Computed values

LAK predicts that MgPdTe (F-43m) has a volume of 22 Å³ per atom.

DD-RSH-CAM predicts that orthorhombic LaScS$_3$ (Cmcm) has a theoretical band gap of 1.5 eV.